First-principles data

crystal & space group & system & theory & remark & top optical phonon [cm-1] \\
\hline
ordered Mg0.5Zn0.5O & #166 & ε = -2.25% along [0001], all other strain components zero & PBE+U+D3(BJ)-ATM & without LO-TO splitting & 554 \\
Y2HfTiO7 & Cm & - & DFT-PBE & without LO-TO splitting & 815 \\
rock-salt YSe & Fm-3m & - & DFT (LDA) & without LO-TO splitting & 222 \\
MgTiAgTl & F-43m & on the lattice of MgHfAgTl & PET-OMat-S (machine-learned potential) & without LO-TO splitting & 182 \\